Calculated properties

| Formula | Method | Remark | Standard deviation over sites of the lowest single-hop barrier (charge +1, F moves to another place) [eV] |
|---|---|---|---|
| one F atom replacing one O atom in amorphous Ga-Zn oxide (Ga:Zn atomic ratio 5:1) | HSE06 (relaxed in HSE06) | a learned potential made the glass; not checked against measurements; a lower hop is often missed; one hop doesn't show how mobile it is | 0.58 |